Computed values

Within r2SCAN on r2SCAN+rVV10 geometries, a surface Ni atom (bonded to 6 Al and 3 Ni, and to N of the adsorbate; 0.1 Å below the adsorbate-free surface's top heavy atom; one of 2 alike) beside adsorbed atomic N on bare NiAl(110) (coverage 1.08 per nm²) (remark: a bond of the surface opens) is found to have a Bader charge of Ni (ground state) of -1.06 e and a Bader charge of Ni (with the core hole, counting its charge) of -0.50 e.
a free-standing (011) film of 12 cation layers cut from polar orthorhombic (Pca21) Hf0.5Zr0.5O2 (polar axis c, Hf and Zr in alternate planes, with 1 × (F⁻ added on the positive face and O replaced by F on the negative face) per 37 Å² cell) was studied in one-shot HSE06 on r2SCAN+rVV10 orbitals and geometries (remark: not checked against measurements; the k-mesh can miss a band edge), where its electron affinity (from the bulk band edge, polarization's positive face) equals 3.65 eV and its electron affinity (from the bulk band edge, polarization's negative face) equals 1.46 eV.
the reaction AlH(Me-amd)* → Al(Me-amd)* + H* on Co(0001) (Me-amd: N,N'-dimethylacetamidinate) was studied in RPBE//rev-vdW-DF2, where its activation barrier from the adsorbed reactant equals 1.09 eV.
Within DFT (PBEsol), AlB2-type LuB2 in P6/mmm (r2SCAN structure) is found to have a product ρλ of resistivity and mean free path (constant mean free path, along a) of 9.61 ×10⁻¹⁶ Ω m², a product ρλ of resistivity and mean free path (constant mean free path, along c) of 11.7 ×10⁻¹⁶ Ω m² and a product ρλ of resistivity and mean free path (constant mean free path, from the conductivity's mean over directions) of 10.2 ×10⁻¹⁶ Ω m².
B2 BeCu was studied in PBEsol + Boltzmann transport with electron-phonon scattering (remark: the same calculation in r2SCAN missed its lab check), where its phonon-limited resistivity at 295 K equals 3.99 μΩ cm and its electron mean free path at 295 K, as ρλ over the phonon-limited resistivity equals 15.8 nm.
The reaction Si-O + HF → Si-F + H-O of one molecule with one Si-O bond in non-crystalline silicon oxycarbide containing 9 atom % C but no H (simulation cell Si42C10O64) (scissile bond of 1.7 Å chosen to give a low-energy transition structure, attacked Si center bearing 3 O and 1 C, departing O 2-fold coordinated by Si with a bond angle of 125°) was studied in rev-vdW-DF2 on r2SCAN+rVV10 geometries (remark: barely checked against measurements; the glass is a bond-switching model; probably about 0.2 eV too low, to judge by coupled cluster on molecules), where its transition-state energy (relative to the free gas and the empty glass) equals 0.07 eV and its activation barrier (from the molecule's lowest state beside the bond) equals 0.41 eV.
A surface O atom (bonded to 5 Mg, and to Zn of the adsorbate; 0.1 Å above the adsorbate-free surface's top heavy atom) beside intact adsorbed ZnEt2 on clean (100) surface of MgO (surface coverage 0.71 nm⁻²) was studied in r2SCAN ΔSCF on r2SCAN+rVV10 geometries (remark: its lab check passed, but had no case like this), where its core-level O 1s binding energy (from the vacuum level of the adsorbate-free surface, calibrated to one measured line) equals 534.07 eV, its core-level O 1s binding-energy shift (relative to the substrate's own line) equals 0.20 eV, its initial-state part of the O 1s shift (relative to the substrate's own line) equals 0.61 eV and its final-state (screening) part of the O 1s shift (relative to the substrate's own line) equals -0.41 eV.
ZrO2:Mg (Pca2₁, 9.38% cation-site substitution, 4.69% of O sites vacant for charge balance) (unstressed, one Zr29Mg3O61 SQS, uniform polarization inversion, SA-type oxygen displacement across the cation planes, Pbcm structure on the path) was studied in DFT-LDA (remark: not checked against measurements; a more distorted form of the stress-free polar phase is lower), where its switching barrier equals 138.5 meV per formula unit, its energy of the reversed state relative to the start, with the dopants left in place equals 32.0 meV per formula unit and its spontaneous polarization (half the charge switched along c) equals 74.8 μC/cm².
Within scalar-relativistic r2SCAN, a free pair of neutral iron and strontium atoms (lowest-energy electronic state found) is found to have an energy of the next electron configuration found above the lowest (1.4 Å apart) of 0.43 eV, an energy of the next electron configuration found above the lowest (1.5 Å apart) of 0.16 eV, an energy of the next electron configuration found above the lowest (1.6 Å apart) of 0.71 eV, an energy of the next electron configuration found above the lowest (1.8 Å apart) of 0.46 eV, an energy of the next electron configuration found above the lowest (2 Å apart) of 0.52 eV and an energy of the next electron configuration found above the lowest (2.2 Å apart) of 0.07 eV.
Within PBE0-D3(BJ)//ωB97X-D3(BJ), the gas-phase dissociative ionization e⁻ + phenol → Ph + OH⁺ + 2 e⁻ is found to have a thermochemical threshold energy at 0 K of 17.63 eV.
SiHCl3 adsorbed on bare cubic TaN(100), distorted (coverage 0.65 per nm², intact) was studied in rev-vdW-DF2 (remark: partly dissociated, with a bond stretched by over 18%; the thin slab distorts; the surface is metastable, as it has a lower form; at best metastable, as a reacted form is lower in r2SCAN+rVV10), where its shortest bond from adsorbate Cl to surface Ta equals 2.52 Å.
Tetrakis(dimethylamido)hafnium adsorbed on a full inhibitor layer of bis(dimethylamino)dimethylsilane (bound by SiMe2(NMe2)2 + H* → SiC4H12N* + C2H7N; 1.4 per nm²) on Cu2O(100) with 5.6 bridging OH per 100 Å² (model for the native oxide on copper) (supercell area 1.43 nm², p_gas = 10 Pa) was studied in transition-state theory on optB88-vdW//r2SCAN+rVV10 (remark: not checked against measurements; with estimated vibrations), where its log10 of the equilibrium fractional coverage by the intact molecule, ignoring reactions (250 °C) equals -5.2.
the aqueous cleavage of the Si-O bond of SiF-O at a corner of the cage Si4O6, whose other corners bear H (a cluster model of SiO2) by H3PO4 (3 additional explicit H₂O, etchant at 1 mol L⁻¹, associative reaction path) was studied in ωB97M-V/C-PCM//B3LYP-D4 (remark: this method missed its lab check; the change with temperature is unreliable), where its log10 of the Eyring rate per bond in s⁻¹ (80 °C, 1 mol/L of etchant) equals 5.3 and its log10 of the Eyring rate per bond in s⁻¹ (160 °C, 1 mol/L of etchant) equals 4.7.
The reaction O-SiMe2(NMe2)* + H → O-SiMe(NMe2)* + CH4 (ligand's removal by a hydrogen atom; following O-H* + SiMe2(NMe2)2 → O-SiMe2(NMe2)* + HNMe2; the grafted Si is bonded to one O of the surface) on α-cristobalite SiO2(101) with 4.9 Q3 silanols (single Si-OH) per nm² (in-plane supercell area 1.63 nm²) was studied in r2SCAN+rVV10, where its H-C distance at the transition state (a bond that the reaction forms) equals 1.45 Å, its Si-C distance at the transition state (a bond that the reaction breaks) equals 2.18 Å and its lower bound on the transition state's imaginary frequency equals 1211 cm-1.
An O atom (bonded to 2 Ga and 1 Zn at 1.83 to 1.93 Å) in amorphous In-Ga-Zn-O (In:Ga:Zn = 2:2:1) (pristine, quenched model 6) was studied in LAK on r2SCAN geometries (remark: such values missed their lab check; a learned potential made the glass), where its quadrupole coupling C_Q of ¹⁷O equals 5.30 MHz.
S incorporated on the N sublattice in hexagonal gallium mononitride (defect charge +1, conc. 1E20 cm-3, w/o free-carrier scattering, directional avg.) was studied in HSE06 (partly with r2SCAN force constants) + T-matrix and Boltzmann transport (remark: the same calculation in r2SCAN missed its lab check on dopants that give free carriers), where its lattice thermal conductivity at 300 K (with only the defect's mass change) equals 230 W/(m K).
chlorine transfer from adsorbed TiCl2 to the Si-terminated TiSi(210) surface (b < c < a setting) to form adsorbed TiCl was studied in r2SCAN+rVV10//rev-vdW-DF2 (remark: this method puts whole depositions too far uphill), where its reaction energy (each species adsorbed separately) equals 1.03 eV.
Within r2SCAN meta-GGA, the fcc Au Σ9[1-10](114) STGB (remark: a lower structure may exist; may depend on the cell's size) is found to have a shortest Au-Au distance of 2.76 Å.
Within HSE06 on r2SCAN geometries, a Zn atom (bonded to 4 O at 1.92 to 2.09 Å) in In-Zn-O in the amorphous phase (In:Zn at. ratio 1:5) (pristine, quenched model 1) (remark: such values missed their lab check; a learned potential made the glass) is found to have a quadrupole coupling C_Q of ⁶⁷Zn of 17.3 MHz.
Within r2SCAN+rVV10, a free-standing (111) slab of polar orthorhombic (Pca21) ZrO2 with 5 cation layers (polar along c, each face carrying 1 × 2 Cl in place of 1 O per 46 Å²) (remark: not checked against measurements; includes the effect of the field from its faces' net charge; it may have no barrier to the lower form; only metastable) is found to have an excess energy per surface area (mean of both faces, relative to the crystal and free HCl and H2O at 0 K) of 0.878 J/m², an energy relative to the bulk monoclinic (P21/c) phase and free HCl and H2O at 0 K of 285.5 meV per cation, an energy change from the bare film (per O replaced by 2 Cl, taking up HCl and giving off H2O, negative if favorable) of -2.030 eV and an energy above the lowest structure found for this film of 28 meV per cation.
SiHN(C(CH3)(NCH3))(CH3) on Si-terminated CoSi2(111) was studied in r2SCAN+rVV10//rev-vdW-DF2 (remark: the same calculation in rev-vdW-DF2 missed its lab check), where its formation energy (against CH4(g), NH3(g), SiH4(g) and H2(g)) equals 2.56 eV.
a free-standing (001) slab of monoclinic (P21/c) HfO2 with 6 cation layers (HCl coverage of 1 per 26 Å² on each side) was studied in LDA on r2SCAN+rVV10 geometries (remark: not checked against measurements), where its surface energy (mean of both faces, relative to the crystal and free HCl at 0 K) equals 0.53 J/m2, its energy relative to the bulk monoclinic (P21/c) phase and free HCl at 0 K equals 145.9 meV per cation and its energy change from the bare film (per HCl taken up, negative if favorable) equals -2.396 eV.
the gas-phase reaction TiH(OMe)3 → Ti(OMe)2 + MeOH was studied in ωB97M-V//PBE0-D3(BJ) (remark: not checked against measurements; unsure, as CCSD(T) disagrees), where its reaction enthalpy at 298 K equals 254.7 kJ/mol, its Gibbs energy of reaction at 298 K and 1 bar equals 206 kJ/mol, its Gibbs energy of reaction at 500 K and 1 bar equals 169 kJ/mol and its Gibbs energy of reaction at 700 K and 1 bar equals 133 kJ/mol.
Within PBEsol (partly with r2SCAN force constants) + T-matrix and Boltzmann transport, a Li interstitial defect in diamond (carbon) (net charge +1 per defect, number density 1 x 10^20/cm^3, scattering by free charge carriers excluded) (remark: the same calculation in r2SCAN missed its lab check on dopants that give free carriers; from a small supercell, whose images affect the defect strongly) is found to have a mean phonon-defect scattering rate from the force-constant change alone (4 THz) of 0.036 ns⁻¹, a mean phonon-defect scattering rate from the force-constant change alone (6 THz) of 0.19 ns⁻¹, a mean phonon-defect scattering rate from the force-constant change alone (8 THz) of 0.63 ns⁻¹, a mean phonon-defect scattering rate from the force-constant change alone (12 THz) of 3.4 ns⁻¹, a mean phonon-defect scattering rate from the force-constant change alone (16 THz) of 13 ns⁻¹ and a mean phonon-defect scattering rate from the force-constant change alone (24 THz) of 50 ns⁻¹.